r2SCAN run on Pt4Al3Ga (Im-3m) finished: volumetric mass density = 13.33 g cm⁻³, mean NN distance = 2.661 Å, lattice parameter a = 6.144 Å, average distance d_avg from Al to the 8 nearest atoms = 2.661 Å, average distance d_avg from Ga to the 8 nearest atoms = 2.661 Å
r2SCAN run on Ba4O3F2 (C2/m) (remark: doubtful: two programs disagree under PBEsol) finished: electron effective mass = 0.58 m0
optB88-vdW run on Fr4ClBr3 (Pm-3m) finished: lowest optical phonon frequency at Γ (imaginary shown as negative) = 14.53 1/cm
MACE-MPA-0 (machine-learned potential) run on delafossite PdCoO2 (R-3m), +1.5% uniaxial strain parallel to [1-100] finished: lowest optical phonon frequency at Γ (imaginary shown as negative) = 92.48 1/cm
PBEsol+U+SOC run on Hg4SSe2Te (P-4m2) (remark: without LO-TO splitting) finished: highest Γ-point phonon frequency = 224 1/cm
HSE06 run on AuAsTe4 (C2/m), +0.75% uniaxial strain parallel to [100] finished: volume = 26.5 A^3/atom
TASK run on InAl3P3As (Pmm2), at the lattice parameters of GaAl3P3As finished: calculated energy band gap = 2.16 eV
WC run on CsScSTe (R3m) finished: volume = 29.3 A^3/atom